Relaxed structures from a DFT study of these cases:
- Zr in place of one Nb atom 0.7 Å below the Si-terminated NbSi2(10-12) surface
- Zr in place of one Nb atom 1.2 Å below the Si-terminated NbSi2(10-12) surface
- Zr in place of one Nb atom 3.3 Å below the Si-terminated NbSi2(10-12) surface
- Zr in place of one Nb atom 4.1 Å below the Si-terminated NbSi2(10-12) surface

They can include metastable forms, forms that only their symmetry keeps from distorting, and reference structures, such as a clean host or a free molecule. Many lattices were held, and may come from another functional. Learned potentials proposed many of the starting structures, and made any amorphous part.

A slab (23 Nb, 52 Si and 1 Zr atoms), relaxed in rev-vdW-DF2 with the first 24 atoms held:
76
Lattice="9.6135 0 0 0 10.6258 0 0 0 23.9" pbc="T T F"
Si 1.15 6.619 5.537
Si 5.957 6.619 5.537
Si 3.553 10.208 5.5
Si 8.36 10.208 5.5
Si 2.403 2.51 5.987
Si 7.21 2.51 5.987
Si 3.657 5.579 6.362
Si 8.464 5.579 6.362
Nb 1.202 9.098 6.381
Nb 6.008 9.098 6.381
Nb 0 1.47 6.812
Nb 4.807 1.47 6.812
Nb 1.202 4.468 7.243
Nb 6.008 4.468 7.243
Si 3.657 7.987 7.262
Si 8.464 7.987 7.262
Si 2.403 0.43 7.637
Si 7.21 0.43 7.637
Si 3.553 3.358 8.124
Si 8.36 3.358 8.124
Si 1.15 6.947 8.087
Si 5.957 6.947 8.087
Si 0 9.874 8.573
Si 4.807 9.874 8.573
Si 1.256 2.305 8.926
Si 6.06 2.309 8.923
Nb 3.597 5.838 8.978
Nb 8.395 5.839 8.982
Nb 2.392 8.823 9.412
Nb 7.2 8.816 9.416
Nb 3.605 1.199 9.833
Nb 8.404 1.198 9.832
Si 1.249 4.719 9.829
Si 6.054 4.724 9.828
Si 9.601 7.8 10.222
Si 4.81 7.803 10.269
Si 1.131 0.092 10.715
Si 5.951 0.076 10.704
Si 3.55 3.695 10.69
Si 8.376 3.693 10.671
Si 2.373 6.62 11.14
Si 7.175 6.643 11.17
Nb 1.21 2.585 11.544
Nb 6.024 2.584 11.539
Si 3.642 9.689 11.552
Si 8.444 9.679 11.566
Nb 4.799 5.591 11.976
Nb 9.61 5.608 11.972
Si 3.67 1.485 12.437
Si 8.5 1.457 12.429
Nb 1.177 8.572 12.41
Nb 5.941 8.567 12.56
Si 2.394 4.542 12.835
Si 7.236 4.522 12.778
Si 5.961 0.485 13.203
Si 1.18 0.415 13.313
Si 3.428 7.445 13.295
Si 8.295 7.457 13.329
Si 9.612 3.324 13.766
Si 4.826 3.38 13.752
Nb 8.425 9.942 14.143
Nb 3.578 9.972 14.098
Si 6.101 6.321 14.192
Si 1.162 6.45 14.267
Nb 2.414 2.349 14.506
Nb 7.238 2.317 14.501
Nb 8.43 5.27 14.943
Si 1.248 9.037 15.061
Zr 3.619 5.319 15.15
Si 0.113 1.31 15.324
Si 4.849 1.358 15.345
Si 6.066 9.766 15.255
Si 4.626 7.88 15.368
Si 1.112 4.296 15.722
Si 6.048 4.272 15.745
Si 8.875 7.725 15.677

A slab (23 Nb, 52 Si and 1 Zr atoms), relaxed in rev-vdW-DF2 with the first 24 atoms held:
76
Lattice="9.6135 0 0 0 10.6258 0 0 0 23.9" pbc="T T F"
Si 1.15 6.619 5.537
Si 5.957 6.619 5.537
Si 3.553 10.208 5.5
Si 8.36 10.208 5.5
Si 2.403 2.51 5.987
Si 7.21 2.51 5.987
Si 3.657 5.579 6.362
Si 8.464 5.579 6.362
Nb 1.202 9.098 6.381
Nb 6.008 9.098 6.381
Nb 0 1.47 6.812
Nb 4.807 1.47 6.812
Nb 1.202 4.468 7.243
Nb 6.008 4.468 7.243
Si 3.657 7.987 7.262
Si 8.464 7.987 7.262
Si 2.403 0.43 7.637
Si 7.21 0.43 7.637
Si 3.553 3.358 8.124
Si 8.36 3.358 8.124
Si 1.15 6.947 8.087
Si 5.957 6.947 8.087
Si 0 9.874 8.573
Si 4.807 9.874 8.573
Si 1.253 2.304 8.929
Si 6.058 2.305 8.93
Nb 3.592 5.832 8.98
Nb 8.397 5.831 8.975
Nb 2.392 8.821 9.412
Nb 7.199 8.82 9.414
Nb 3.6 1.2 9.833
Nb 8.406 1.197 9.829
Si 1.251 4.714 9.832
Si 6.046 4.715 9.834
Si 4.791 7.795 10.226
Si 9.605 7.794 10.219
Si 1.136 0.091 10.721
Si 5.943 0.091 10.722
Si 3.555 3.697 10.702
Si 8.365 3.692 10.689
Si 2.395 6.615 11.174
Si 7.196 6.618 11.156
Nb 1.206 2.58 11.545
Nb 6.017 2.581 11.549
Si 3.652 9.688 11.555
Si 8.459 9.685 11.557
Nb 0.008 5.603 11.977
Nb 4.812 5.605 12.001
Si 3.668 1.483 12.432
Si 8.47 1.462 12.423
Nb 1.181 8.567 12.408
Nb 5.987 8.573 12.404
Si 2.393 4.54 12.842
Si 7.202 4.554 12.793
Si 1.172 0.392 13.339
Si 3.542 7.471 13.327
Si 8.331 7.457 13.277
Si 5.987 0.386 13.353
Si 9.599 3.333 13.753
Si 4.81 3.365 13.765
Nb 8.379 9.92 14.134
Nb 3.57 9.953 14.122
Si 1.164 6.454 14.307
Si 6.009 6.48 14.312
Nb 2.389 2.335 14.508
Nb 7.223 2.341 14.49
Nb 8.406 5.291 14.933
Si 1.198 8.936 15.031
Si 5.996 8.954 15.017
Zr 3.593 5.294 15.164
Si 0.041 1.335 15.295
Si 4.837 1.386 15.291
Si 1.066 4.293 15.723
Si 6.046 4.322 15.725
Si 8.685 7.729 15.672
Si 3.823 7.875 15.746

A slab (23 Nb, 52 Si and 1 Zr atoms), relaxed in rev-vdW-DF2 with the first 24 atoms held:
76
Lattice="9.6135 0 0 0 10.6258 0 0 0 23.9" pbc="T T F"
Si 1.15 6.619 5.537
Si 5.957 6.619 5.537
Si 3.553 10.208 5.5
Si 8.36 10.208 5.5
Si 2.403 2.51 5.987
Si 7.21 2.51 5.987
Si 3.657 5.579 6.362
Si 8.464 5.579 6.362
Nb 1.202 9.098 6.381
Nb 6.008 9.098 6.381
Nb 0 1.47 6.812
Nb 4.807 1.47 6.812
Nb 1.202 4.468 7.243
Nb 6.008 4.468 7.243
Si 3.657 7.987 7.262
Si 8.464 7.987 7.262
Si 2.403 0.43 7.637
Si 7.21 0.43 7.637
Si 3.553 3.358 8.124
Si 8.36 3.358 8.124
Si 1.15 6.947 8.087
Si 5.957 6.947 8.087
Si 0 9.874 8.573
Si 4.807 9.874 8.573
Si 1.25 2.303 8.938
Si 6.057 2.307 8.929
Nb 3.592 5.833 8.975
Nb 8.402 5.832 8.975
Nb 2.39 8.822 9.411
Nb 7.197 8.824 9.409
Nb 3.6 1.201 9.838
Nb 8.408 1.201 9.834
Si 1.243 4.712 9.831
Si 6.052 4.717 9.825
Si 4.793 7.795 10.222
Si 9.603 7.797 10.222
Si 1.136 0.093 10.729
Si 5.941 0.093 10.707
Si 3.549 3.69 10.706
Si 8.366 3.691 10.698
Si 2.385 6.613 11.16
Si 7.19 6.622 11.153
Nb 6.005 2.584 11.544
Nb 1.204 2.584 11.561
Si 3.649 9.693 11.553
Si 8.462 9.694 11.553
Nb 0 5.604 11.973
Nb 4.812 5.603 11.967
Si 8.476 1.486 12.435
Nb 1.175 8.573 12.412
Nb 5.986 8.569 12.412
Si 3.639 1.488 12.453
Si 2.386 4.562 12.816
Si 7.196 4.551 12.799
Si 5.993 0.408 13.27
Si 3.522 7.445 13.285
Si 8.327 7.457 13.274
Si 1.173 0.392 13.355
Si 0.015 3.336 13.84
Si 4.823 3.334 13.8
Nb 3.586 9.918 14.121
Nb 8.356 9.925 14.129
Si 1.179 6.482 14.278
Si 5.989 6.474 14.289
Nb 7.214 2.354 14.496
Zr 2.446 2.309 14.728
Nb 8.405 5.321 14.939
Nb 3.606 5.318 14.951
Si 1.217 8.972 15.044
Si 5.996 9.027 15.052
Si 5.015 1.166 15.344
Si 9.587 1.293 15.336
Si 5.981 4.402 15.693
Si 3.977 7.734 15.681
Si 8.712 7.759 15.664
Si 1.146 4.521 15.754

A slab (23 Nb, 52 Si and 1 Zr atoms), relaxed in rev-vdW-DF2 with the first 24 atoms held:
76
Lattice="9.6135 0 0 0 10.6258 0 0 0 23.9" pbc="T T F"
Si 1.15 6.619 5.537
Si 5.957 6.619 5.537
Si 3.553 10.208 5.5
Si 8.36 10.208 5.5
Si 2.403 2.51 5.987
Si 7.21 2.51 5.987
Si 3.657 5.579 6.362
Si 8.464 5.579 6.362
Nb 1.202 9.098 6.381
Nb 6.008 9.098 6.381
Nb 0 1.47 6.812
Nb 4.807 1.47 6.812
Nb 1.202 4.468 7.243
Nb 6.008 4.468 7.243
Si 3.657 7.987 7.262
Si 8.464 7.987 7.262
Si 2.403 0.43 7.637
Si 7.21 0.43 7.637
Si 3.553 3.358 8.124
Si 8.36 3.358 8.124
Si 1.15 6.947 8.087
Si 5.957 6.947 8.087
Si 0 9.874 8.573
Si 4.807 9.874 8.573
Si 1.252 2.307 8.928
Si 6.061 2.308 8.93
Nb 3.596 5.834 8.979
Nb 8.399 5.833 8.971
Nb 2.394 8.822 9.415
Nb 7.192 8.827 9.407
Nb 3.6 1.202 9.838
Nb 8.411 1.203 9.838
Si 1.25 4.722 9.824
Si 6.052 4.721 9.828
Si 4.791 7.798 10.225
Si 9.605 7.789 10.243
Si 1.137 0.089 10.709
Si 5.934 0.093 10.725
Si 3.565 3.691 10.688
Si 8.36 3.693 10.69
Si 7.184 6.621 11.137
Si 2.383 6.625 11.151
Nb 1.209 2.597 11.544
Nb 6.012 2.588 11.552
Si 3.652 9.695 11.569
Si 8.43 9.701 11.552
Nb 4.812 5.6 11.977
Nb 9.607 5.587 11.966
Si 3.685 1.474 12.449
Si 8.46 1.484 12.445
Nb 5.978 8.569 12.415
Zr 1.134 8.552 12.591
Si 2.423 4.526 12.803
Si 7.197 4.554 12.808
Si 5.986 0.409 13.332
Si 1.166 0.508 13.261
Si 3.535 7.44 13.344
Si 8.212 7.417 13.314
Si 4.82 3.332 13.8
Si 0.01 3.369 13.777
Nb 8.371 9.954 14.118
Nb 3.601 9.947 14.159
Si 1.273 6.316 14.25
Si 5.991 6.467 14.294
Nb 2.422 2.339 14.532
Nb 7.226 2.351 14.525
Nb 3.633 5.273 14.965
Nb 8.429 5.301 14.95
Si 6.057 9.017 15.07
Si 4.909 1.327 15.335
Si 1.224 9.666 15.289
Si 0.047 1.327 15.355
Si 9.301 7.798 15.46
Si 1.172 4.34 15.734
Si 6.019 4.396 15.7
Si 4.061 7.723 15.698

A slab (23 Nb, 52 Si and 1 Zr atoms), relaxed in rev-vdW-DF2 with the first 24 atoms held:
76
Lattice="9.6135 0 0 0 10.6258 0 0 0 23.9" pbc="T T F"
Si 1.15 6.619 5.537
Si 5.957 6.619 5.537
Si 3.553 10.208 5.5
Si 8.36 10.208 5.5
Si 2.403 2.51 5.987
Si 7.21 2.51 5.987
Si 3.657 5.579 6.362
Si 8.464 5.579 6.362
Nb 1.202 9.098 6.381
Nb 6.008 9.098 6.381
Nb 0 1.47 6.812
Nb 4.807 1.47 6.812
Nb 1.202 4.468 7.243
Nb 6.008 4.468 7.243
Si 3.657 7.987 7.262
Si 8.464 7.987 7.262
Si 2.403 0.43 7.637
Si 7.21 0.43 7.637
Si 3.553 3.358 8.124
Si 8.36 3.358 8.124
Si 1.15 6.947 8.087
Si 5.957 6.947 8.087
Si 0 9.874 8.573
Si 4.807 9.874 8.573
Si 1.237 2.294 8.914
Si 6.054 2.304 8.938
Nb 3.597 5.833 8.975
Nb 8.397 5.834 8.975
Nb 2.397 8.812 9.412
Nb 7.198 8.818 9.415
Nb 3.598 1.19 9.845
Nb 8.405 1.197 9.846
Si 1.251 4.727 9.824
Si 6.052 4.712 9.835
Si 4.795 7.799 10.229
Si 9.603 7.792 10.224
Si 1.137 0.049 10.709
Si 5.94 0.087 10.736
Si 3.572 3.705 10.697
Si 8.332 3.706 10.691
Si 2.39 6.62 11.161
Si 7.193 6.614 11.162
Zr 1.208 2.569 11.577
Nb 6.009 2.578 11.567
Si 3.646 9.688 11.573
Si 8.45 9.683 11.568
Nb 0.005 5.603 11.988
Nb 4.819 5.615 11.988
Nb 1.173 8.559 12.424
Nb 5.984 8.562 12.423
Si 3.692 1.46 12.47
Si 8.43 1.459 12.461
Si 2.404 4.58 12.844
Si 7.195 4.551 12.824
Si 8.333 7.448 13.291
Si 3.528 7.454 13.296
Si 1.184 0.36 13.406
Si 5.985 0.384 13.362
Si 4.799 3.351 13.804
Si 9.594 3.363 13.851
Nb 8.373 9.917 14.147
Nb 3.577 9.916 14.157
Si 1.182 6.466 14.314
Si 5.99 6.472 14.319
Nb 2.399 2.348 14.536
Nb 7.198 2.343 14.541
Nb 3.608 5.311 14.979
Nb 8.404 5.316 14.976
Si 1.216 8.937 15.059
Si 6.019 8.948 15.058
Si 0.022 1.331 15.324
Si 4.839 1.336 15.313
Si 1.179 4.416 15.738
Si 5.979 4.392 15.715
Si 3.916 7.741 15.695
Si 8.7 7.752 15.691
